- tetragonal Hg2SiTe4 (I-42m): HSE06 bulk modulus B 25 GPa
- orthorhombic HfAu2BaS4 (I222): PET-OMAD-S (machine-learned potential) bulk modulus B 37 GPa
- orthorhombic TaGa2SbO8 (Cmmm), under 6 GPa: PBEsol bulk modulus B 238 GPa
- trigonal NbHfSe3Te (P3m1): rVV10 bulk modulus B 37 GPa
- rhombohedral InTlF6 (R-3): PBEsol bulk modulus B 18 GPa
- tetragonal Tl4Fe5Mn (P4/mmm): PET-OMat-S (machine-learned potential) (remark: doubtful: it relaxed to a cell whose proportions differ from the given one's by over 8%) bulk modulus B 66 GPa
- rhombohedral AuCa2P (R3m): r²SCAN bulk modulus B 40 GPa
- orthorhombic RhCu3Nb4 (Pmmm): PET-OMat-S (machine-learned potential) bulk modulus B 170 GPa
- orthorhombic PbIr2 (Pnma): r²SCAN bulk modulus B 172 GPa
- AgBi2F8 (C2/m): PBEsol bulk modulus B 82 GPa
- orthorhombic AlAgY (Imm2): r²SCAN bulk modulus B 81 GPa
- hexagonal In2Cr2C (P63/mmc): PET-OMat-S (machine-learned potential) bulk modulus B 96 GPa